Simulation summary

Within r2SCAN+rVV10, RbAg2IrCl8 (P-1) is found to have a net magnetization of 0.17 μB/atom.

Within r²SCAN, tetragonal Er2Au2In (P4/mbm) is found to have a modulus of rigidity of 38.3 GPa, a Young modulus of 101 GPa, a Poisson's ratio of 0.32, a theoretical density of 12.4 g/cm^3, a bulk modulus (K) of 94.5 GPa and an A^U of 0.43.

Within r2SCAN+U, Tl2Mn(SeO4)2·6H2O (P21/c) is found to have a modulus of rigidity of 8.0 GPa, a Young modulus of 21.7 GPa, a Poisson's ratio of 0.35, a theoretical density of 3.91 g/cm^3, a bulk modulus (K) of 23.8 GPa and an A^U of 0.91. In the lab, it shows a density of 3.833 g/cm³ (single crystal, 293 K).

orthorhombic Rb2AgSrCl5 (Cmc2_1) was studied in HSE06, where its calculated Eg^dir equals 4.60 eV and its calculated Eg (with SOC) equals 4.54 eV.